Calculated properties

| compound | system | theory | remark | result |
|---|---|---|---|---|
| OH-terminated m-HfO2(-111) (terminal OH: 2.3 nm⁻², bridging OH: 2.3 nm⁻²) | surface O atom (bonded to Hf, and to Ga of the adsorbate; accepting an H bond from O; level with the adsorbate-free surface's top heavy atom) beside the adsorbed product of the step O-H* + Ga(NMe2)3 → O-Ga(NMe2)2* + HNMe2, at a coverage of 0.76/nm² | r2SCAN on r2SCAN+rVV10 geometries | the product may have lower forms | ground-state Bader charge of O -1.27 e; net Bader charge of the core-ionized oxygen atom, core-hole charge included -0.76 e |
| NH2/NH-terminated β-Si3N4(0001) with 6.0 NH2 nm⁻² and 6.0 NH nm⁻² | O atom (in C4H10O2Sb; bonded to C and Sb; one of 2 alike) of the adsorbed product of the step N-H* + Sb(OEt)3 → N-Sb(OEt)2* + EtOH, at a coverage of 0.67/nm² | r2SCAN on r2SCAN+rVV10 geometries | the product may have lower forms; less sure, as electrons probably drifted into a level that the hole pulls down | net Bader charge of the core-ionized oxygen atom, core-hole charge included -0.71 e; adsorbate's uptake of Bader electrons in response to core ionisation (overstates the charge transfer) 0.18 |